First-principles data

Ru(0001), with a quarter layer of O in hcp hollows (2×2), reaction RuCp2 → C10H9Ru* + H* (by C-H scission, on the surface's metal atoms; RuCp2 = bis(cyclopentadienyl)ruthenium), 1.01 nm² cell, gas at 10 Pa by transition-state theory on rev-vdW-DF2//r2SCAN+rVV10 (remark: this method missed its lab check on sticking probabilities; assumes that the H is carried off) → log10(r<sub>net</sub> / s⁻¹) per site at 150 °C, competing reactions neglected 4.2, log10(r<sub>net</sub> / s⁻¹) per site at 250 °C, competing reactions neglected 4.2, log10(r<sub>net</sub> / s⁻¹) per site at 350 °C, competing reactions neglected 4.1, log10(r<sub>net</sub> / s⁻¹) per site at 450 °C, competing reactions neglected 4.0
amorphous SiO<sub>2</sub> surface with an OH density of 4.1 nm⁻², reaction C8H11O2Si* + H2 → C8H12O2Si + H* at a full inhibitor layer of trimethoxy(phenyl)silane (bound by SiPh(OMe)3 + H* → SiC8H11O2* + CH4O; 2.1 per nm²), 1.45 nm² supercell, gas pressure 10 Pa by transition-state theory on optB88-vdW//r2SCAN+rVV10 (remark: r2SCAN+rVV10 missed its lab check on layers' densities and losses; one patch of a glass that a learned potential made; the slab has a lower form) → log10(r<sub>net</sub> / s⁻¹) per site at 150 °C, competing reactions neglected -29.2, log10(r<sub>net</sub> / s⁻¹) per site at 250 °C, competing reactions neglected -23.2, log10(r<sub>net</sub> / s⁻¹) per site at 350 °C, competing reactions neglected -19.1, log10(r<sub>net</sub> / s⁻¹) per site at 450 °C, competing reactions neglected -16.2
W(110) (clean surface), reaction HfCl4 → HfCl3* + Cl* at a full inhibitor layer of trimethoxy(propyl)silane (bound by Si(nPr)(OMe)3 → SiC5H13O2* + CH2O* + ½ H2; 2.0 per nm²), less one molecule per cell,, 1.48 nm² supercell, gas pressure 10 Pa by transition-state theory on optB88-vdW//r2SCAN+rVV10 (remark: not checked against measurements; the product can fall back, so it assumes a further step that takes 1 s; the reference layer relaxed to a lower form; with estimated vibrations) → log10(r<sub>net</sub> / s⁻¹) per site at 150 °C, competing reactions neglected 3.9, log10(r<sub>net</sub> / s⁻¹) per site at 250 °C, competing reactions neglected 3.4, log10(r<sub>net</sub> / s⁻¹) per site at 350 °C, competing reactions neglected 3.0
amorphous HfO<sub>2</sub> surface with an OH density of 6.7 nm⁻², reaction O-H* + Hf(NMe2)4 → O-Hf(NMe2)3* + HNMe2 (Hf(NMe2)4 = tetrakis(dimethylamido)hafnium) at a full inhibitor layer of trichloro(propyl)silane (bound by Si(nPr)Cl3 + H* → SiC3H7Cl2* + HCl; 2.5 per nm²), less one molecule per cell,, 1.19 nm² supercell, gas pressure 10 Pa by transition-state theory on HSE06-D3(BJ)//r2SCAN+rVV10 (remark: not checked against measurements; a surface atom is drawn up, over an unknown barrier; from a constrained structure, not a true saddle; one patch of a glass that a learned potential made; the top may be a constrained point on the way into the layer; with estimated vibrations) → log10(r<sub>net</sub> / s⁻¹) per site at 150 °C, competing reactions neglected -7.8, log10(r<sub>net</sub> / s⁻¹) per site at 250 °C, competing reactions neglected -7.4, log10(r<sub>net</sub> / s⁻¹) per site at 350 °C, competing reactions neglected -7.0
Cu(111) (clean surface), reaction Hf(NMe2)4 → Hf(NMe2)3* + NMe2* (Hf(NMe2)4 = tetrakis(dimethylamido)hafnium) at a full inhibitor layer of hexanethiol (bound by HexSH → C6H13S* + ½ H2; 6.1 per nm²), less one molecule per cell,, 1.48 nm² supercell, gas pressure 10 Pa by transition-state theory on rev-vdW-DF2//r2SCAN+rVV10 (remark: not checked against measurements; a surface atom is drawn up, over an unknown barrier; from a constrained structure, not a true saddle; its electronic state is in doubt; the final products' energy is unknown; with estimated vibrations) → log10(r<sub>net</sub> / s⁻¹) per site at 150 °C, competing reactions neglected -50.7, log10(r<sub>net</sub> / s⁻¹) per site at 250 °C, competing reactions neglected -42.0, log10(r<sub>net</sub> / s⁻¹) per site at 350 °C, competing reactions neglected -36.1
amorphous Al<sub>2</sub>O<sub>3</sub> surface with an OH density of 7.2 nm⁻², reaction O-[C3H9Si]* + Mo(MeCp)(CO)2(NO) → O-Mo(CO)2(NO)* + [C3H9Si]MeCp (Mo(MeCp)(CO)2(NO) = dicarbonyl(methylcyclopentadienyl)(nitrosyl)molybdenum) at a full inhibitor layer of (dimethylamino)trimethylsilane (bound by SiMe3(NMe2) + H* → SiC3H9* + C2H7N; 2.7 per nm²), less one molecule per cell,, 1.11 nm² supercell, gas pressure 10 Pa by transition-state theory on optB88-vdW//r2SCAN+rVV10 (remark: not checked against measurements; one patch of a glass that a learned potential made; the slab has a lower form; with estimated vibrations) → log10(r<sub>net</sub> / s⁻¹) per site at 150 °C, competing reactions neglected -28.3, log10(r<sub>net</sub> / s⁻¹) per site at 250 °C, competing reactions neglected -23.4, log10(r<sub>net</sub> / s⁻¹) per site at 350 °C, competing reactions neglected -20.0
Mo(110) (clean surface), reaction MoOCl4 → MoOCl4* (between the inhibitors) at a full inhibitor layer of butanethiol (bound by BuSH → C4H9S* + ½ H2; 5.9 per nm²), 1.54 nm² supercell, gas pressure 10 Pa by transition-state theory on optB88-vdW//r2SCAN+rVV10 (remark: not checked against measurements; each molecule is taken to wait as the bound ion; from a constrained structure, not a true saddle; the adsorbed precursor is ionized, so this holds only at about one per cell; the inhibitors move aside, over an unknown barrier; the top may be a constrained point on the way into the layer; with estimated vibrations) → log10(r<sub>net</sub> / s⁻¹) per site at 250 °C, competing reactions neglected -11.2, log10(r<sub>net</sub> / s⁻¹) per site at 400 °C, competing reactions neglected -6.3, log10(r<sub>net</sub> / s⁻¹) per site at 550 °C, competing reactions neglected -5.2
β-Si<sub>3</sub>N<sub>4</sub>(0001) with surface group densities of 6.0 nm⁻² (OH) and 6.0 nm⁻² (NH), reaction O-H* + Hf(NMe2)4 → O-Hf(NMe2)3* + HNMe2 (Hf(NMe2)4 = tetrakis(dimethylamido)hafnium), 1.50 nm² supercell, gas pressure 10 Pa by transition-state theory on r2SCAN+rVV10 (remark: this method missed its lab check on sticking probabilities; a lower path may exist; the slab has a lower form) → log10(r<sub>net</sub> / s⁻¹) per site at 150 °C, competing reactions neglected 4.1, log10(r<sub>net</sub> / s⁻¹) per site at 250 °C, competing reactions neglected 4.1, log10(r<sub>net</sub> / s⁻¹) per site at 350 °C, competing reactions neglected 4.0, log10(r<sub>net</sub> / s⁻¹) per site at 450 °C, competing reactions neglected 3.5
bare (100) face of TiN, reaction [C6H6N]* + TiCl4 → Cl* + [C6H6N]TiCl3 at a full inhibitor layer of aniline (bound by aniline → C6H6N* + ½ H2; 4.5 per nm²), 1.78 nm² supercell, gas pressure 10 Pa by transition-state theory on rev-vdW-DF2//r2SCAN+rVV10 (remark: not checked against measurements; from a constrained structure, not a true saddle; its electronic state is in doubt; the true top may be higher; with estimated vibrations) → log10(r<sub>net</sub> / s⁻¹) per site at 150 °C, competing reactions neglected -29.9, log10(r<sub>net</sub> / s⁻¹) per site at 250 °C, competing reactions neglected -24.4, log10(r<sub>net</sub> / s⁻¹) per site at 350 °C, competing reactions neglected -20.6
amorphous TiO<sub>2</sub> surface with an OH density of 4.1 nm⁻², reaction [C2H5O]* + Ru(EtCp)2 → EtCp* + [C2H5O]Ru(EtCp) (Ru(EtCp)2 = bis(ethylcyclopentadienyl)ruthenium) at a full inhibitor layer of ethanol (bound by EtOH + OH* → C2H5O* + H2O; 4.1 per nm²), less one molecule per cell,, 1.46 nm² supercell, gas pressure 10 Pa by transition-state theory on rev-vdW-DF2//r2SCAN+rVV10 (remark: not checked against measurements; from a constrained structure, not a true saddle; one patch of a glass that a learned potential made; the constraint may raise the top; the products lie above the transition state; the separated products may be too high; with estimated vibrations) → log10(r<sub>net</sub> / s⁻¹) per site at 150 °C, competing reactions neglected -25.9, log10(r<sub>net</sub> / s⁻¹) per site at 250 °C, competing reactions neglected -21.3, log10(r<sub>net</sub> / s⁻¹) per site at 350 °C, competing reactions neglected -18.1
a-MoO<sub>3</sub> surface (4.1 OH nm⁻²) representing the native oxide of molybdenum, reaction Ru(acac)2(CO)2 → Ru(acac)2(CO)* + CO (Ru(acac)2(CO)2 = bis(acetylacetonato)dicarbonylruthenium), 1.46 nm² supercell, gas pressure 10 Pa by transition-state theory on r2SCAN+rVV10 (remark: this method missed its lab check on sticking probabilities; an upper limit; from a constrained structure, not a true saddle; its electronic state is in doubt; one patch of a glass that a learned potential made; with estimated vibrations) → log10(r<sub>net</sub> / s⁻¹) per site at 150 °C, competing reactions neglected -14.1, log10(r<sub>net</sub> / s⁻¹) per site at 250 °C, competing reactions neglected -12.3, log10(r<sub>net</sub> / s⁻¹) per site at 350 °C, competing reactions neglected -11.0, log10(r<sub>net</sub> / s⁻¹) per site at 450 °C, competing reactions neglected -10.1